Q: What does rev-vdW-DF2 give for the elementary step Mo(CO)* + * → Mo* + CO* on Mo(111)?
A: The Mo-C bond length in the transition state (breaking bond) is 2.43 Å, the ν‡ (magnitude of the imaginary frequency, fixed slab) is 87 cm^-1, the total net Bader charge of the adsorbed species in the TS geometry is -1.01 e and the ΔZPE‡ (forward) is -0.01 eV.